Calculated properties

According to PBEsol, a titanium substitutional on hafnium in HfNiAl5 (P4/mmm) (1 of 4 replaced) has an electronic density of states near the Fermi level (within about 0.4 eV) of 0.411 states/eV per atom.
According to HSE06, a neutral Ca-on-In antisite in Ca4Zn3In (I4/mmm) (32-atom cell) has an electronic density of states near the Fermi level (within about 0.4 eV) of 0.554 states/eV per atom.
According to v2-sregTM, a lead substitutional on aluminum in MnIr3Al2 (P4/mmm) (1 of 8 replaced) has an electronic density of states near the Fermi level (within about 0.4 eV) of 0.361 states/eV per atom, an electron spin polarization in an energy window around EF of 1.83 %, a net magnetic moment of the simulation cell (spin only) of 0.118 μB and a largest local spin magnetic moment μ_spin of 3.771 μB.
At the r2SCAN level, a phosphorus substitutional on carbon in La6In2CO (Fm-3m) (1 of 4 replaced) shows an electronic density of states near the Fermi level (within about 0.4 eV) of 0.520 states/eV per atom.
According to PBEsol, a neutral phosphorus vacancy (next to 3 Hf and 6 Rh) in HfRhP (P31m) (simulation box of 27 atoms) has an electronic density of states near the Fermi level (within about 0.4 eV) of 0.482 states/eV per atom.
At the mBEEF level, Se substituting for S (site 1 of 4) in Hf2ZrNbS8 (P-3m1) (1 in 24) shows an electronic density of states near the Fermi level (within about 0.4 eV) of 0.212 states/eV per atom.
According to PBEsol, a neutral copper vacancy in SrCuTiH6 (F-43m) (simulation box of 36 atoms) has an electronic density of states near the Fermi level (within about 0.4 eV) of 0.590 states/eV per atom, an electron spin polarization in an energy window around EF of 64.57 %, a net magnetic moment of the simulation cell (spin only) of 3.255 μB and a largest local spin magnetic moment μ_spin of 0.630 μB.
According to PBEsol, a zinc substitutional on gallium (site 3 of 3) in FeGa (R-3m) (1 of 13 replaced) has an electronic density of states near the Fermi level (within about 0.4 eV) of 0.749 states/eV per atom, an electron spin polarization in an energy window around EF of -30.40 %, a net magnetic moment of the simulation cell (spin only) of 23.14 μB and a largest local spin magnetic moment μ_spin of 2.112 μB.
At the HSEsol level, a nickel substitutional on hafnium in 1T-hafnium(IV) telluride (P-3m1) (1 of 9 replaced) shows an electronic density of states near the Fermi level (within about 0.4 eV) of 0.225 states/eV per atom.
At the r²SCAN+rVV10+SOC level, neutral interstitial argon in Sc8SnSb5 (I-4) (simulation box of 28 atoms) shows an electronic density of states near the Fermi level (within about 0.4 eV) of 0.826 states/eV per atom.
At the HISS level, Ca3Cu4Si2 (C2/m) shows an electronic density of states near the Fermi level (within about 0.4 eV) of 0.306 states/eV per atom.
According to HSE06, a neutral palladium vacancy (next to 3 Au and 9 Pd) in ZrPd6Au2 (C2/m) (simulation box of 36 atoms) has an electronic density of states near the Fermi level (within about 0.4 eV) of 0.317 states/eV per atom.
According to HSE06, HfZrTiNi4As2P2 (Pm) (remark: doubtful: the average over energy may be far from the value at the Fermi level itself, and can even change the other way) has an electronic density of states near the Fermi level (within about 0.4 eV) of 0.178 states/eV per atom.
At the r²SCAN+SOC level, CaInB2O6 (R-3) shows an electronic density of states near the Fermi level (within about 0.4 eV) of 0.443 states/eV per atom.
According to r²SCAN+D3(BJ), P substituting for C in Ta2CSeTe (P3m1) (1 in 7) has an electronic density of states near the Fermi level (within about 0.4 eV) of 0.243 states/eV per atom.
According to r2SCAN, a neutral O interstitial in Mg2FeO4 (Fddd) (28-atom cell) has an electronic density of states near the Fermi level (within about 0.4 eV) of 0.319 states/eV per atom, an electron spin polarization in an energy window around EF of 99.77 %, a net magnetic moment of the simulation cell (spin only) of 16 μB and a largest local spin magnetic moment μ_spin of 3.491 μB.
At the r2SCAN level, Au substituting for Pd (next to 3 Pb and 6 Yb) in YbPdPb (P-62m) (11.1% Au) (remark: doubtful: the average over energy may be far from the value at the Fermi level itself, and can even change the other way) shows an electronic density of states near the Fermi level (within about 0.4 eV) of 4.308 states/eV per atom.
At the PBEsol level, Sc19SbGe12 (P312) shows an electronic density of states near the Fermi level (within about 0.4 eV) of 0.680 states/eV per atom.
At the vdW-DF3-opt2 level, TaNi5 (F-43m) shows an electronic density of states near the Fermi level (within about 0.4 eV) of 0.918 states/eV per atom.
At the vdW-DF-C09 level, Sc5Ge3 (P63/mcm) shows an electronic density of states near the Fermi level (within about 0.4 eV) of 0.671 states/eV per atom.
At the PBEsol level, a neutral selenium-on-phosphorus antisite in La8P3Se5 (R-3m) (simulation box of 32 atoms) shows an electronic density of states near the Fermi level (within about 0.4 eV) of 0.463 states/eV per atom.
At the WC level, FeRh4AuGa2 (P4/mmm) shows an electronic density of states near the Fermi level (within about 0.4 eV) of 0.760 states/eV per atom, an electron spin polarization in an energy window around EF of 3.72 % and a largest local spin magnetic moment μ_spin of 3.077 μB.
According to GFN1-xTB (tight binding), a neutral W vacancy (next to 3 S and 3 Se) in NbW3S6Se2 (Imm2) (24-atom cell) has an electronic density of states near the Fermi level (within about 0.4 eV) of 0.525 states/eV per atom.
According to r²SCAN+D3(BJ)-ATM, a neutral N-on-C antisite (next to 3 Hf and 3 V) in Hf5VC2N4 (P3m1) (48-atom cell) (remark: doubtful: the cells may differ in a second way, such as a distortion that only some of them made, so their differences needn't come from the stated change) has an electronic density of states near the Fermi level (within about 0.4 eV) of 0.273 states/eV per atom.